DFT results

compound & space group & method & result \\
\hline
C14 Laves phase NbFe2 & P63/mmc & r²SCAN+D4 & spin magnetic moment of Nb 0.28 Bohr magnetons; spin magnetic moment of Fe 2.59 Bohr magnetons \\
cubic niobium iron antimonide & F$\bar{4}$3m & PBE0 & spin magnetic moment of Nb 0.00 Bohr magnetons; spin magnetic moment of Fe 0.00 Bohr magnetons \\
C15 NbCo$_2$ & Fd$\bar{3}$m & r2SCAN & spin magnetic moment of Nb 0.28 Bohr magnetons \\
lacunar spinel GaNb$_4$S$_8$ & - & AM05 & spin magnetic moment of Nb 0.00 Bohr magnetons \\